We ran DFT-PBE on PbCaFeTaO6 (F-43m) (remark: doubtful) and found that its calculated VBM–CBM gap is 0.0 eV. When Ni4TiSi3 (R3) is calculated with RPBE, the volume is 12 Å^3/atom. When HfZr2SiO8 (I-4) (+1.5% shear strain between [001] and [100]) is calculated with DFT-PBE (remark: doubtful), the effective mass of electrons is 2.96 m_e. When GeSi2O6 (C2) (+1.2% equibiaxial strain in (010)) is calculated with rigid-ion Morse (force field), the volume is 14 Å^3/atom. When PdCo3GeSi3 (R3) (+2% biaxial (0001) strain at constant perpendicular cell length) is calculated with DFT-PBE, the mean nearest-neighbour distance is 2.359 Å, the shortest Pd–X distance (X in the first shell) is 2.480 Å and the first-shell Pd bond distance (max.) is 2.903 Å. We ran DFT-PBEsol on Li2TaNbO6 (R3) (+1.5% biaxial strain in the (11-20) plane) and found that its calculated minimum direct band gap is 3.396 eV. When CuSnO2 (P4mm) is calculated with rev-vdW-DF2, the K0 is 37 GPa. We ran DFT (LDA) on TiCo2Be (Fm-3m) and found that its average vF is 3.286 10⁵ m/s. When S (P3221) (-0.75% equibiaxial strain in (0001)) is calculated with r²SCAN+D3(BJ), the unit cell dimension a is 7.480 Å, the c-axis length is 4.360 Å, the density ρ is 2.268 g/cm^3, the mean nearest-neighbour distance is 2.056 Å, the shortest S–X distance (X in the first shell) is 2.053 Å and the first-shell S bond distance (max.) is 2.064 Å. In experiments on unstrained S (α (orthorhombic), Fddd), the density is 2.086 g/cm³ (298 K). We ran DFT-PBE on HfZrS2Se2 (P-3m1) (uniaxially strained by +3% along [1-100]) (remark: doubtful: the gap is so narrow that the bands may be crossed or inverted) and found that its calculated VBM–CBM gap is 0.1 eV. We ran WC on AlGa2P3 (I-4m2) and found that its calculated minimum direct band gap is 1.691 eV. When SnGeSi2O8 (Pmmm) is calculated with optB86b-vdW, the reciprocal of the direction-averaged inverse hole effective mass is 1.433 m_e. We ran MACE-MPA-0 (machine-learned potential) on LaMgBiSb (P4/nmm) and found that its lowest q = 0 optical phonon frequency ν_opt (minus sign if imaginary) is 50.19 1/cm. We ran DFT (LDA) on TiVS2Se2 (P2/m) and found that its electronic DOS in a window of about ±0.2 eV centered on the Fermi energy is 0.623 states/eV per atom and its largest local magnetic moment (spin contribution) is 0.001 Bohr magnetons. We ran PET-OMat-S (machine-learned potential) on Cs2AuInI6 (P4/mmm) and found that its K0 is 18 GPa. We ran vdW-DF-C09 on V2SSe3 (P3m1) (at the lattice parameters of Nb2SSe3) and found that its total magnetic moment per atom is 0.3 μB per atom.